DFT results

crystal & symmetry & system & functional & remark & net unpaired spin inside the atomic Voronoi polyhedron [electrons] \\
\hline
monoclinic HfO2 & P21/c & Sn on Hf's site next to Sn on Hf's site, charge -1, spin 1/2, about C1 symmetry, nucleus: O with 3 Hf at 2.12 to 2.20 Å and 1 Sn at 2.36 Å, 2.36 Å from the atom with the most spin & r2SCAN on HSE06 geometries & this charge is never the stable one & 0.068 \\
4H-CSi & - & Ta in an interstitial position (Ta_i), 4H polytype, charge +2, spin 1/2, about Cs symmetry, nucleus: Ta with 6 C at 2.03 to 2.50 Å and 5 Si at 2.26 to 2.51 Å, part of the defect and with the most spin & r2SCAN on HSE06 geometries & - & 0.374 \\